Task: estimate the r²SCAN result for an O atom (bonded to 2 Ga and 1 Zn at 1.82 to 1.99 Å) in amorphous InGaZnO4 (defect-free, quenched sample 1) (remark: such values missed their lab check; a learned potential made the glass).
Answer: ¹⁷O NMR quadrupolar coupling parameter C_Q 5.35 MHz and asymmetry parameter of the nuclear quadrupole interaction 0.89